Calculated properties

Calculations on MgNb$_2$C (space group R$\bar{3}$m) with PET-MAD-S 1.6 (machine-learned potential) yield a shear modulus (VRH average) of 79.72 GPa, an E$_{Hill}$ of 203.0 GPa, a c$_{11}$ of 343.2 GPa, a c$_{12}$ of 108.5 GPa, a c$_{13}$ of 61.07 GPa and a c$_{33}$ of 232.9 GPa.
Calculations on Hf$_3$Zr$_3$Pt$_4$Ni$_2$ (space group Pm) (1 + 1 superlattice) with HSE yield an average DOS within approximately ±0.4 eV of the Fermi level of 0.519 states/eV per atom.
Calculations on Cr2Rh (space group Fd-3m) with PET-OMat-S (machine-learned potential) yield a mean atomic volume of 12.4 Å3/atom.
With r²SCAN, we obtain for SrCaRh2O2 (space group P-4m2) (1 + 1 superlattice) a theoretical density of 6.038 g/cm3, a mean nearest-neighbour (NN) spacing of 2.149 angstrom, a lattice constant a of 3.885 angstrom, a length of lattice vector c of 6.658 angstrom, a mean bond length at the Ca site for 4-fold coordination of 2.488 angstrom and a mean bond length at the Sr site for 4-fold coordination of 2.632 angstrom.